{"compound": "orthorhombic Tb2 Tl1", "space_group": "Pmmn", "method": "r2SCAN", "avg. Bader charge (Tb) [e]": 1.05, "avg. Bader charge (Tl) [e]": -2.10}
{"compound": "monoclinic Mn1 Pt4", "space_group": "C2/m", "method": "r2SCAN", "net magnetization [μB per atom]": 0.00}